Computed values

derived from HSE06, and from the study of doping limits (r2SCAN+rVV10, against HSE06's band edges) predicts that ordered CdTe$_{0.75}$S$_{0.25}$ [Pmm2] has an energy difference between the n-type and p-type doping limits of 2.06 eV. derived from HSE06, and from the study of doping limits (r2SCAN, against HSE06's band edges) gives CuGa$_{5}$Se$_{8}$ [C2] an energy difference between the n-type and p-type doping limits of 1.08 eV. derived from HSE06, and from the study of doping limits (r2SCAN+rVV10, against HSE06's band edges) gives CdZnTe2 [I-42d] an energy difference between the n-type and p-type doping limits of 2.24 eV. derived from HSE06, and from the study of doping limits (r2SCAN+rVV10, against HSE06's band edges) predicts that ordered As$_{2}$Te$_{1.5}$Se$_{1.5}$ [Cm] has an energy difference between the n-type and p-type doping limits of 0.18 eV. derived from HSE06, and from the study of doping limits (r2SCAN+rVV10, against HSE06's band edges) gives Cu2CdSiSe2S2 [C2] an energy difference between the n-type and p-type doping limits of 0.83 eV. derived from HSE06, and from the study of doping limits (r2SCAN+rVV10, against HSE06's band edges) gives ScSbS$_{3}$ [Pnma] an energy difference between the n-type and p-type doping limits of 1.20 eV. derived from HSE06, and from the study of doping limits (r2SCAN, against HSE06's band edges) gives pyrochlore Y$_{2}$Ti$_{2}$O$_{7}$ [Fd-3m] an energy difference between the n-type and p-type doping limits of 2.56 eV. derived from HSE06, and from the study of doping limits (r2SCAN, against HSE06's band edges) predicts that hexagonal InGaO3 [P63/mmc] has an energy difference between the n-type and p-type doping limits of 3.68 eV. derived from HSE06, and from the study of doping limits (r2SCAN, against HSE06's band edges) gives CuCd2GaS4 [I-42m] an energy difference between the n-type and p-type doping limits of 1.22 eV. derived from HSE06, and from the study of doping limits (r2SCAN, against HSE06's band edges) predicts that CuHg$_{2}$InSe$_{4}$ [Cm] has an energy difference between the n-type and p-type doping limits of 0.29 eV. derived from HSE06, and from the study of doping limits (r2SCAN, against HSE06's band edges) gives InGaAsP [R3m] an energy difference between the n-type and p-type doping limits of 2.09 eV. derived from HSE06, and from the study of doping limits (r2SCAN+rVV10, against HSE06's band edges) gives Cu$_{2}$CdSnTe$_{3}$S [Cm] an energy difference between the n-type and p-type doping limits of 0.48 eV.